Q: What does r2SCAN+rVV10//rev-vdW-DF2 give for dissociation of adsorbed Al(CH3)ClF into adsorbed Al(CH3)Cl and an adsorbed F atom on Al-terminated γ-TiAl(110) (remark: the same calculation in rev-vdW-DF2 missed its lab check; the slab's lower magnetic state isn't used)?
A: The activation barrier relative to the adsorbed reactant is 0.69 eV and the transition-state energy relative to the gas-phase reactant is -1.33 eV.

Task: estimate the LAK result for Pt3Bi2Se2 [I213, No. 199] (at the r2SCAN equilibrium geometry).
Answer: resistivity–mean free path product, constant-λ approximation 32.7 ×10⁻¹⁶ Ω m²

Q: What does rev-vdW-DF2 give for H absorbed interstitially just under the Si-terminated CoSi2(111) surface (2.0 hydrogen atoms per nm², in the most stable of the sites lying up to 2.58 Å under the surface)?
A: The max. host atom displacement is 0.24 Å and the host deformation energy is 0.22 eV.

Task: estimate the r²SCAN result for an In atom (bonded to 6 O; 2.82 Å from the defect) at interstitial H (charge -1; as a hydroxyl; nearest metals Zn at 2.4 Å, Zn at 2.5 Å, Ga at 2.5 Å, Ga at 2.5 Å and In at 2.8 Å) in amorphous InGaZnO4 (remark: not checked against measurements; a learned potential made the glass; metals trap two of the electrons, and in HSE06 such forms are almost never as stable as charge +1; without the cell's charged background, about 0.2 eV higher per unit of positive charge; with the core hole its sign may differ).
Answer: initial-state In 1s core-level binding energy shift relative to the In average in the defect-free film -0.09 eV and initial-state In 1s core-level binding energy shift relative to the same atom in the defect-free structure -0.07 eV

Task: estimate the r²SCAN result for Mg on Si's site in diamond cubic Si [Fd-3m].
Answer: no. of unpaired e⁻ (charge 0) 0.0, no. of unpaired e⁻ (charge -1) 1 and no. of unpaired e⁻ (charge -2) 0.0

Q: What does rev-vdW-DF2//r2SCAN+rVV10 give for SiH3(NMe2) adsorbed on amorphous SiO2 with 4.1 OH per nm² (adsorbed without dissociation, 0.69/nm²) (remark: the same calculation in r2SCAN+rVV10 missed its lab check; one small patch, and a learned potential made the glass; the surface is metastable, as it has a lower form)?
A: The adsorption energy (negative if bound) is -0.82 eV.

Q: What does rev-vdW-DF2 give for Ta(CH3NCH2)(N(CH3)2)4 adsorbed on Al-terminated Al3Ta(110)?
A: The total net Bader charge summed over the adsorbate atoms is -1.02 e, the work-function difference between the surface with and without the adsorbate, one adsorbate per 1.86 nm² is -0.73 eV and the upper end of the adsorbate's harmonic vibrational spectrum is 3054 cm⁻¹.

Task: estimate the r²SCAN result for polar orthorhombic (Pca21) ZrO2 with Ca on 3.12% of the cation sites and compensating vacancies on 1.56% of the O sites (stress-free, one quasi-random Zr31CaO63 cell, uniform polarization reversal with oxygen crossing the cation planes, through Pbcm) (remark: not checked against measurements).
Answer: polarisation switching barrier 143.1 meV per formula unit, end-point energy difference of the switching path (final minus initial) at fixed dopant arrangement 0.0 meV per formula unit and half the switched polarization along c 66.6 μC cm⁻²

Task: estimate the r2SCAN+rVV10 result for an unsupported (100) nanosheet of 6 cation layers taken from the θ polymorph of Al2O3 (C2/m) (ε∥ = -2% (biaxial), both faces clean, (hkl) in the 11.8 × 2.9 × 5.6 Å setting) (remark: not checked against measurements).
Answer: cation interlayer distance d_1,2, counted from the surface and averaged over the two sides of the slab 2.877 Å, cation interlayer distance d_2,3, counted from the surface and averaged over the two sides of the slab 2.934 Å and cation interlayer distance d_3,4, counted from the surface and averaged over the two sides of the slab 2.882 Å

Q: What does scalar-relativistic CCSD(T) give for an isolated Li⁰–Ba⁰ atom pair (zero of energy at infinitely separated atoms, lowest electronic state obtained) (remark: not checked against measurements)?
A: The V(r = 0.35 Å) is 971.3 eV, the V(r = 0.4 Å) is 707.2 eV, the V(r = 0.45 Å) is 531.1 eV, the V(r = 0.6 Å) is 246.1 eV, the V(r = 0.7 Å) is 153.6 eV and the V(r = 0.8 Å) is 100.3 eV.

Task: estimate the r2SCAN+rVV10//rev-vdW-DF2 result for CH3C(CH3)NC* dissociation to CH3C(CH2)NC* and H* on the Ni/Si-terminated NiSi(111) surface with 13.0 preadsorbed Si atoms per nm² (supercell area of 1.16 nm²) (remark: the same calculation in rev-vdW-DF2 missed its lab check on clean surfaces' barriers; the surface itself rearranges).
Answer: reverse activation energy relative to the separately adsorbed products 1.05 eV

Q: What does r2SCAN+rVV10 give for the reaction O-Hf(NMe2)3* + H2O → O-Hf(NMe2)2(OH)* + HNMe2 (co-reactant's ligand exchange; following O-H* + Hf(NMe2)4 → O-Hf(NMe2)3* + HNMe2; the grafted Hf is bonded to one O and two OH of the surface) on hydroxylated hexagonal La2O3(0001) surface with 10.0 OH/nm² (1.20 nm² supercell)?
A: The Hf–O distance for the bond formed in the reaction, in the product is 2.08 Å.

Task: estimate the r2SCAN+rVV10 result for RuO4 adsorbed on a full inhibitor layer of benzenethiol (bound by PhSH → C6H5S* + ½ H2; 5.4 per nm²) on pristine Cu(111) (surface cell area 1.48 nm²) (remark: not checked against measurements; the adsorbed precursor is ionized, so this holds only at about one per cell).
Answer: molecular ΔE_ads (negative for binding) -0.93 eV

Q: What does rev-vdW-DF2 give for the elementary step CHCHC(O)CHCC* + * → CCHC(O)CHCC* + H* on Rh(211)?
A: The r(C···H) of the scissile bond in the transition structure is 1.59 Å, the absolute value of the transition-state imaginary frequency, frozen slab is 767 cm⁻¹, the Bader charge on the adsorbate in the transition state (net) is -1.11 e and the ZPE correction to the forward barrier is -0.14 eV.

Q: What does r²SCAN give for an O atom (neighbours Ga at 1.82 Å (which has 4 O), Ga at 1.86 Å (3 O), Zn at 1.99 Å (4 O); 2.97 Å from the defect) at an O vacancy holding one H (charge 0; as H on metal; the missing O was bonded to 1 In, 2 Ga and 1 Zn; nearest metals Ga at 1.7 Å, Ga at 1.9 Å, Zn at 1.9 Å, In at 2.6 Å and Ga at 3.2 Å) in In-Ga-Zn oxide (amorphous, 1:3:6 metal atomic ratio) (remark: a learned potential made the glass; this form is never the stable one in HSE06)?
A: The s-channel spin population in the atom's projector augmented-wave sphere is 0.005 electrons and the p-projected spin density integrated over the atomic PAW sphere is 0.072 electrons.

Task: estimate the scalar-relativistic CCSD(T) result for an isolated Co⁰–La⁰ atom pair (zero of energy at infinitely separated atoms, lowest electronic state obtained) (remark: not checked against measurements).
Answer: V(r = 1 Å) 136.4 eV, V(r = 1.1 Å) 80.11 eV and V(r = 1.2 Å) 47.01 eV

Task: estimate the r2SCAN+rVV10 result for a wurtzite Al0.67Sc0.33N(0001) capacitor with short-circuited Pt(111) electrodes (8 cation planes thick, ordered alloy with zigzag chains of the rarer cation, fcc Pt strained to fit the film, abrupt single-domain model, with Si in place of all the outermost cations at its top interface, at the bottom electrode) (remark: this method missed its lab check; an electrode reconstructed; includes any change in the interface's bonding).
Answer: electron barrier with polarization pointing away from the electrode minus that with it pointing toward the electrode -0.41 eV, ferroelectric modulation of the electron barrier height after scaling to a thick film (polarisation away from minus towards the electrode) -0.39 eV and effective screening length -0.016 Å

Task: estimate the r²SCAN result for an extra Mg atom in amorphous Al2SiO5 (charge +2, mean over cells) (remark: not checked against measurements; a learned potential made the glass; a lower path may be missing).
Answer: Em for migration 10 Å away from the lowest-energy site 2.08 eV

Task: estimate the HSE result for a Li dopant on a Ga site in hexagonal GaN (remark: this charge state isn't settled).
Answer: nearest-neighbour Li–N distance, charge state 0 1.97 Å, off-center distance of the Li dopant, charge state 0 0.06 Å, nearest-neighbour Li–N distance, charge state -1 1.97 Å, off-center distance of the Li dopant, charge state -1 0.17 Å, nearest-neighbour Li–N distance, charge state -2 2.00 Å and off-center distance of the Li dopant, charge state -2 0.01 Å

Q: What does r2SCAN on HSE06 geometries give for a Mn dopant on a Si site in 4H-SiC [P63mc, No. 186] (4H polytype, charge +1, spin 1, on the hexagonal site of Si, about C3v symmetry, nucleus: C with 4 Si at 1.88 to 1.89 Å, 4.74 Å from the atom with the most spin, mean of 6 alike) (remark: may be spin-contaminated)?
A: The ∫(ρ↑ − ρ↓) dV over the atom's Voronoi cell is -0.010 electrons.

Task: estimate the HSE result for As on O's site in ZrSiO4 [I41/amd] (remark: an unsure finite-size correction; the host's gap may be too narrow; not checked against measurements).
Answer: ε(5+/3+) − Ev 2.51 eV and Ec − ε(5+/3+) 3.93 eV

Q: What does PBEsol ΔSCF on r2SCAN+rVV10 geometries give for an N atom (bonded to 2 C and Hf, and to Ti of the surface; N-C 1.46 to 1.47 Å, N-Hf 2.29 Å, N-surface Ti 2.28 Å; one of 2 alike) of intact adsorbed HfCp(NMe2)3 on clean TiN(100) (θ = 0.86 nm⁻²) (remark: not checked against measurements; the hole is probably overscreened in this small cell)?
A: The EB(N 1s) + Φ(adsorbate-free surface) − EB(N 1s, N bonded to 2 C and Hf in gas-phase HfCp(NMe2)3) is -1.05 eV.

Task: estimate the HSE06 on r2SCAN geometries result for As-doped 4H-SiC (P6₃mc, 1.56% of Si sites substituted, 7.6×10²⁰ cm⁻³) (periodically repeated neutral dopants, k site coordinated by 4 C, r2SCAN lattice constants of the pristine host, site symmetry 3m, no SOC) (remark: this method missed its lab check; another form is close in energy, and other methods may prefer it).
Answer: Fermi energy referenced to the VBM 3.367 eV, optical (conductivity) effective mass of electrons 0.433 m_0 and unscreened plasma energy ħω_p 1.55 eV

Q: What does r2SCAN+rVV10//rev-vdW-DF2 give for the surface step CHCCHCHCC* + O* → CCCHCHCC* + OH* on the (110) face of molybdenum (remark: the same calculation in rev-vdW-DF2 missed its lab check)?
A: The transition-state energy relative to the separately adsorbed reactants is 1.94 eV.